Co2CaSrO4 [I4/mmm, No. 139], (110)-plane biaxial strain: +1.5% by GGA-PBE -> strain normal to the (110) plane -1.065 %
AuMgNa4 [I422, No. 97], (110)-plane biaxial strain: +1.5% by GGA-PBEsol -> strain normal to the (110) plane -0.937 %
Sn2LaKO6 [P4/mmm, No. 123], (110)-plane biaxial strain: +2% by GGA-PBE -> strain normal to the (110) plane -1.351 %
anatase (titania), (110)-plane biaxial strain: -0.5% by GGA-PBEsol -> strain normal to the (110) plane 0.547 %
L10 FeNi [P4/mmm, No. 123], (110)-plane biaxial strain: +3% by GGA-PBEsol -> strain normal to the (110) plane -4.039 %
SrVSb2 [I4/mmm], -0.5% biaxial strain in the (110) plane by GGA-PBEsol -> strain normal to the (110) plane 0.382 %
PbFCl-type yttrium oxide chloride, (110)-plane biaxial strain: +3% by GGA-PBE -> strain normal to the (110) plane -1.608 %
IrO2 (iridium dioxide) [P4_2/mnm, No. 136], (110)-plane biaxial strain: -1% by r²SCAN -> strain normal to the (110) plane 0.560 %
SnZrBa2O6 [P4/mmm, No. 123], (110)-plane biaxial strain: +1.2% by GGA-PBEsol -> strain normal to the (110) plane -0.669 %
BiNaSSe [I4_1md, No. 109], (110)-plane biaxial strain: -1.5% by GGA-PBE -> strain normal to the (110) plane 1.085 %
In4CuAg [I422, No. 97], (110)-plane biaxial strain: -2% by GGA-PBEsol -> strain normal to the (110) plane 2.205 %
Nb2CaBaO6 [P4/mmm, No. 123], (110)-plane biaxial strain: +1.5% by GGA-PBEsol -> strain normal to the (110) plane -1.371 %
In2SbBi [P4mm], -1.2% biaxial strain in the (110) plane by PBE+D3(BJ) -> strain normal to the (110) plane 1.097 %
CuAuHf2Si4 [P-4m2, No. 115], (110)-plane biaxial strain: -0.8% by GGA-PBEsol -> strain normal to the (110) plane 0.461 %
CuAuSn [I4/mmm], -1.5% biaxial strain in the (110) plane by GGA-PBE -> strain normal to the (110) plane 1.880 %
BeLiAs [P4/nmm, No. 129], (110)-plane biaxial strain: +2.25% by GGA-PBE -> strain normal to the (110) plane -2.144 %